{"compound": "TiVSi2", "space_group": "P2/m", "method": "LAK", "remark": "doubtful: it includes the strain energy of another functional's geometry", "enthalpy of formation [eV per atom]": -0.34}
{"compound": "YPd5Te", "space_group": "P4/mmm", "method": "vdW-DF3-opt2", "enthalpy of formation [eV per atom]": -0.60}
{"compound": "Li2Ni3Si", "space_group": "R-3m", "method": "DFT (PBEsol)", "enthalpy of formation [eV per atom]": -0.32}
{"compound": "Hf2CuH2", "space_group": "I4/mmm", "method": "OFR2", "enthalpy of formation [eV per atom]": -0.36}
{"compound": "ZrTeSe2S2", "space_group": "P-1", "method": "DFT (r2SCAN)", "remark": "doubtful: it includes the strain energy of another functional's geometry", "enthalpy of formation [eV per atom]": -0.81}
{"compound": "Ca2ReNi2", "space_group": "C2/m", "method": "DFT (LDA)", "remark": "doubtful: it includes the strain energy of another functional's geometry", "enthalpy of formation [eV per atom]": 0.09}
{"compound": "BaLaGa2Ge2", "space_group": "P-3m1", "method": "WC", "remark": "doubtful: it includes the strain energy of another functional's geometry", "enthalpy of formation [eV per atom]": -0.71}
{"compound": "ordered Sc0.5In0.5N", "space_group": "R-3m", "method": "DFT (PBEsol)", "enthalpy of formation [eV per atom]": -0.97}
{"compound": "SrCa3Au2Sb2", "space_group": "P-4m2", "method": "DFT (PBEsol)", "enthalpy of formation [eV per atom]": -0.90}
{"compound": "MoHfFeAl", "space_group": "P4mm", "method": "hybrid DFT (HSE06)", "remark": "doubtful: it includes the strain energy of another functional's geometry", "enthalpy of formation [eV per atom]": 0.02}
{"compound": "MgMnNi2C", "space_group": "P4/mmm", "method": "DFT (PBEsol)", "remark": "not the ground state", "enthalpy of formation [eV per atom]": -0.11}
{"compound": "MoGeSi", "space_group": "F222", "method": "hybrid DFT (HSE06)", "remark": "doubtful: it includes the strain energy of another functional's geometry", "enthalpy of formation [eV per atom]": -0.22}
{"compound": "Nb4B2SnSb", "space_group": "P-6m2", "method": "DFT (r2SCAN)", "enthalpy of formation [eV per atom]": -0.50}
{"compound": "Zr3TiCo4Si4", "space_group": "I4mm", "method": "DFT (LDA)", "remark": "doubtful: it includes the strain energy of another functional's geometry", "enthalpy of formation [eV per atom]": -0.83}
{"compound": "NaScSeTe", "space_group": "R3m", "method": "vdW-DF-C09", "enthalpy of formation [eV per atom]": -1.48}
{"compound": "SrNiAuAg", "space_group": "R3m", "method": "hybrid DFT (HSE06)", "enthalpy of formation [eV per atom]": -0.17}
{"compound": "Pb3Si5Ge8", "space_group": "R3m", "method": "DFT (LDA)", "remark": "doubtful: it includes the strain energy of another functional's geometry", "enthalpy of formation [eV per atom]": 0.18}
{"compound": "AuPdAgIn", "space_group": "Pmmm", "method": "MACE-MPA-0 (machine-learned potential)", "enthalpy of formation [eV per atom]": -0.27}
{"compound": "InB3Sb4", "space_group": "Cm", "method": "DFT (LDA)", "remark": "doubtful: it includes the strain energy of another functional's geometry", "enthalpy of formation [eV per atom]": 0.47}
{"compound": "Li2RaSiS4", "space_group": "I-42m", "method": "optB86b-vdW", "enthalpy of formation [eV per atom]": -1.51}
{"compound": "Ba2Ta2Se2OF2", "space_group": "I4/mmm", "method": "DFT (LDA)", "enthalpy of formation [eV per atom]": -2.33}
{"compound": "GeSi2", "space_group": "P3m1", "method": "hybrid DFT (HSE06)", "remark": "doubtful: it includes the strain energy of another functional's geometry", "enthalpy of formation [eV per atom]": 0.01}
{"compound": "CaIn2Te4", "space_group": "Cccm", "method": "AM05", "remark": "doubtful: it includes the strain energy of another functional's geometry", "enthalpy of formation [eV per atom]": -0.64}
{"compound": "Li5PSe", "space_group": "P4/mmm", "method": "hybrid DFT (HSE06)", "remark": "doubtful: it includes the strain energy of another functional's geometry", "enthalpy of formation [eV per atom]": -0.99}